compound & symmetry & case & theory & average volume per atom [Å³ per atom] \\
\hline
Sc$_2$AlN$_3$ & Immm, orthorhombic & at p = 10 GPa & HSE06 & 10.0 \\